Simulation summary

Mo adatom on Mo/Si-terminated A15 Mo3Si(211), ideal cut, lowest-energy termination / DFT-r2SCAN (remark: not checked against measurements; this ideal face wouldn't be stable in equilibrium) / Vineyard attempt frequency (across [01-1]) 7.2 THz / magnitude of the saddle's imaginary frequency (across [01-1]) 1.3 THz
the Si adatom on Si-terminated ThSi2-type LaSi2(112), ideal cut, lowest-energy termination / DFT-r2SCAN (remark: not checked against measurements; a lower path may exist; this ideal face wouldn't be stable in equilibrium) / Vineyard attempt frequency (along [-110]) 6.0 THz / magnitude of the saddle's imaginary frequency (along [-110]) 3.9 THz
single Al adatom on the fcc Al (100) surface, ideal cut / DFT-r2SCAN (remark: not checked against measurements) / Vineyard attempt frequency 0.58 THz / magnitude of the saddle's imaginary frequency 1.1 THz
the Si vacancy on Hf/Si-terminated FeB-type HfSi(110), ideal cut / DFT-r2SCAN (remark: not checked against measurements; a lower path may exist; uses lower magnetic states in which it wasn't relaxed; another, rearranged cut of this plane is lower; this ideal face wouldn't be stable in equilibrium) / Vineyard attempt frequency (along [001]) 55 THz / magnitude of the saddle's imaginary frequency (along [001]) 3.3 THz
aluminum vacancy at a C15-structured Al2Ca surface with (311) orientation and an outermost Ca layer, ideal cut, lowest-energy termination / DFT-r2SCAN (remark: not checked against measurements; a lower path may exist; this ideal face wouldn't be stable in equilibrium) / Vineyard attempt frequency (across [0-11]) 26 THz / magnitude of the saddle's imaginary frequency (across [0-11]) 2.3 THz
the Sc adatom on Sc/Si-terminated CrB-type ScSi(001), ideal cut / DFT-r2SCAN (remark: not checked against measurements; may include the magnetism of the slab's underside; uses lower magnetic states in which it wasn't relaxed) / Vineyard attempt frequency (across [100]) 23 THz / magnitude of the saddle's imaginary frequency (across [100]) 1.7 THz
Li adatom on the mixed Al–Li termination of L1_2-type Al3Li(110), top atoms shifted to the lowest form found in the cut's own cell / DFT-r2SCAN (remark: not checked against measurements; this form of the face wouldn't be stable in equilibrium) / Vineyard attempt frequency (across [001]) 10 THz / magnitude of the saddle's imaginary frequency (across [001]) 2.7 THz
single Ni vacancy at the mixed Al/Ni-terminated NiAl(110) surface (CsCl type), ideal cut / DFT-r2SCAN (remark: not checked against measurements) / Vineyard attempt frequency (across [001]) 16 THz / magnitude of the saddle's imaginary frequency (across [001]) 2.5 THz